Computed values

RuIr$_2$Si$_2$ (P$\bar{3}$m1) | WC | DOS near E$_F$ (about ±0.2 eV) 0.546 states/eV per atom
NbPd, (100)-oriented film, ≈9-Å-thick layer with the outermost Nb substituted by Ta, indices in the ordered crystal's lattice basis | optB88-vdW | DOS near E$_F$ (about ±0.2 eV) 0.982 states/eV per atom
KLiMgO2 (C2/m) | rMGGAC | electron effective mass m* 0.48 m₀
wurtzite gallium arsenide (P6$_3$mc) | HSE06 | calculated widest band gap in the vicinity of the Fermi level 1.377 eV | calculated highest occupied to lowest unoccupied eigenvalue gap 1.377 eV; vs lab value: GaAs (phase not stated): band gap 1.42 eV (crystalline material)